Relaxed structures from a DFT study of Ru at the Σ11 (113)[1-10] symmetric tilt grain boundary in bcc Mo

They can include metastable forms and reference structures, such as a clean host or a free molecule. Learned potentials proposed many of the starting structures, and made any amorphous part.

A bicrystal and its third vector (Mo167Ru), relaxed in r2SCAN:
168
Lattice="6.6838 7.3892 -0.0068 -6.6838 7.3892 -0.0068 0 -0.0248 27.1338" pbc="T T T"
Mo -1.112 4.397 0.204
Mo 3.343 4.396 0.21
Mo -5.567 7.185 0.168
Mo -1.114 7.185 0.161
Mo 3.343 7.178 0.167
Mo 1.115 11.786 0.204
Mo -1.115 1.754 0.405
Mo -3.341 9.145 0.387
Mo 1.117 9.143 0.399
Mo -3.341 6.429 1.475
Mo 1.115 6.429 1.467
Mo 5.571 6.429 1.474
Mo -3.341 3.718 1.677
Mo 1.115 3.717 1.671
Mo -1.113 11.106 1.671
Mo -5.569 8.521 2.284
Mo -1.113 8.521 2.291
Mo 3.343 8.522 2.288
Mo -1.113 5.723 2.752
Mo 3.343 5.723 2.759
Mo 1.115 13.112 2.752
Mo -1.113 3.082 3.094
Mo -3.341 10.471 3.082
Mo 1.115 10.472 3.087
Mo -3.341 7.799 3.654
Mo 1.115 7.798 3.659
Mo 5.571 7.798 3.659
Mo 1.115 5.054 4.149
Mo -1.112 12.444 4.149
Mo -3.341 5.056 4.158
Mo 1.115 2.414 4.577
Mo -1.112 9.804 4.577
Mo 3.343 9.804 4.574
Mo -5.569 7.098 5.087
Mo -1.112 7.098 5.08
Mo 3.343 7.098 5.084
Mo -1.113 4.416 5.552
Mo 3.343 4.414 5.56
Mo 1.116 11.805 5.552
Mo -1.113 1.751 6.004
Mo -3.341 9.138 5.996
Mo 1.115 9.14 5.998
Mo -3.34 6.443 6.495
Mo 1.115 6.441 6.486
Mo 5.572 6.441 6.493
Mo 1.115 3.75 6.976
Mo -3.34 3.754 6.989
Mo -1.112 11.139 6.976
Mo -5.567 8.455 7.449
Mo 3.343 8.458 7.449
Mo -1.114 8.455 7.456
Mo -1.114 5.755 7.942
Mo 3.343 5.753 7.945
Mo 1.117 13.145 7.943
Mo -1.112 3.088 8.394
Mo -3.34 10.474 8.388
Mo 1.115 10.477 8.387
Mo 1.113 7.805 8.847
Mo 5.574 7.805 8.847
Mo -3.34 7.801 8.858
Mo -3.34 5.08 9.363
Mo 1.114 5.08 9.356
Mo -1.111 12.469 9.356
Mo 1.113 2.454 9.82
Mo -1.11 9.843 9.82
Mo 3.344 9.846 9.812
Mo -5.558 7.087 10.276
Mo -1.122 7.087 10.27
Mo 3.344 7.089 10.257
Mo -1.114 4.424 10.895
Mo 3.344 4.416 10.897
Mo 1.117 11.814 10.896
Mo -1.123 1.779 11.187
Mo -3.34 9.168 11.192
Mo 1.127 9.168 11.18
Mo 1.121 6.353 11.586
Mo 5.566 6.353 11.593
Mo -3.34 6.36 11.664
Mo -3.34 3.781 12.319
Mo 1.11 3.775 12.322
Mo -1.106 11.164 12.322
Mo -5.573 8.432 12.461
Mo -1.107 8.431 12.468
Mo 3.344 8.423 12.454
Mo 1.115 7.61 13.718
Mo 5.573 7.61 13.718
Ru -3.34 7.695 13.7
Mo -1.118 2.993 13.783
Mo -3.34 10.411 13.764
Mo 1.122 10.383 13.776
Mo 3.344 5.65 14.036
Mo -1.167 5.664 14.045
Mo 1.17 13.054 14.045
Mo -5.566 8.317 15.015
Mo -1.114 8.317 15.021
Mo 3.344 8.322 15.029
Mo 1.113 3.642 15.236
Mo -1.11 11.031 15.236
Mo 3.344 11.042 15.24
Mo -3.34 6.239 15.767
Mo 1.111 6.23 15.836
Mo 5.577 6.23 15.843
Mo -1.122 1.643 16.332
Mo -3.34 9.029 16.296
Mo 1.125 9.032 16.325
Mo -1.119 4.287 16.649
Mo 1.122 11.676 16.649
Mo 3.344 4.277 16.662
Mo -5.56 6.952 17.217
Mo -1.12 6.952 17.21
Mo 3.344 6.95 17.23
Mo 1.113 2.302 17.701
Mo -1.109 9.691 17.701
Mo 3.344 9.691 17.71
Mo -3.34 4.944 18.146
Mo 1.114 4.946 18.134
Mo -1.111 12.336 18.134
Mo -3.34 7.647 18.612
Mo 1.114 7.649 18.635
Mo 5.573 7.649 18.635
Mo -1.11 2.946 19.127
Mo -3.34 10.335 19.1
Mo 1.113 10.335 19.12
Mo -1.113 5.614 19.555
Mo 3.344 5.612 19.563
Mo 1.117 13.003 19.555
Mo -5.566 8.309 20.04
Mo -1.115 8.309 20.047
Mo 3.344 8.31 20.051
Mo 1.116 3.61 20.529
Mo -1.113 11 20.529
Mo 3.343 11.002 20.528
Mo -3.34 6.295 21.017
Mo 1.114 6.295 21.01
Mo 5.573 6.295 21.017
Mo -1.112 1.607 21.503
Mo -3.34 8.995 21.486
Mo 1.115 8.997 21.496
Mo -1.113 4.277 21.954
Mo 3.343 4.275 21.957
Mo 1.116 11.666 21.954
Mo -5.569 6.948 22.415
Mo -1.112 6.948 22.409
Mo 3.343 6.948 22.418
Mo 1.115 2.28 22.92
Mo -1.113 9.669 22.92
Mo 3.343 9.67 22.922
Mo -3.341 4.906 23.372
Mo 1.115 4.904 23.368
Mo -1.112 12.293 23.368
Mo -3.341 7.661 23.809
Mo 1.115 7.661 23.818
Mo 5.571 7.661 23.818
Mo -3.341 10.329 24.446
Mo -1.113 2.941 24.462
Mo 1.115 10.33 24.455
Mo -1.113 5.585 24.752
Mo 3.343 5.584 24.757
Mo 1.116 12.974 24.752
Mo -5.568 8.395 25.154
Mo -1.113 8.395 25.161
Mo 3.343 8.396 25.165
Mo 1.115 3.586 25.878
Mo -1.113 10.975 25.878
Mo 3.343 10.976 25.88
Mo -3.341 6.321 26.026
Mo 1.115 6.322 26.018
Mo 5.571 6.322 26.025
